hexagonal YIrBi(10-10) [P-62m] (film thickness 19.7 Å) was studied in vdW-DF-cx (remark: doubtful: it includes the strain energy of another functional's geometry), where its surface energy per unit area equals 1.35 J/m^2. Within TM, monoclinic La4Br5Cl(010) [C2/m] (film thickness 6.0 Å) (remark: doubtful: it includes the strain energy of another functional's geometry) is found to have a surface energy per unit area of 0.54 J/m^2. The (101) surface of AgAl4 [I4/mmm] (8.5 Å film) was studied in r²SCAN, where its surface energy per unit area equals 1.01 J/m^2. The (100) surface of Nb3Si2 [P4/mbm] (6.7 Å film) was studied in PET-OMAD-S (machine-learned potential), where its surface energy per unit area equals 2.59 J/m^2.